Calculated properties

gaseous Cr(CO)5(SMe2), name: pentacarbonyl(dimethyl sulfide)chromium | ωB97X-D3(BJ) | smallest chromium–carbon internuclear separation (central atom to ligand) 1.861 Å | maximum centre-to-ligand Cr–C distance 1.909 Å | r(Cr-S) 2.398 Å | smallest carbon–chromium–carbon angle 89 deg | θ_max(C–Cr–C) 178 deg | θ_min(C–Cr–S) 89 deg